Calculated properties

compound	case	theory	remark	isotropic C-13 hyperfine coupling of the atom with the most spin (charge state +2) [MHz]
C_Si–H complex near the interface between SiO2 and the polar faces of 4H-SiC	0.8 Å from the SiO2/4H-SiC(0001) Si-face interface (interface 1), on the 4H-SiC side	hybrid DFT (HSE06)	one site in one model; the passivant doesn't stay bonded at the defect; its depth differs with its charge; this method missed its lab check	234.2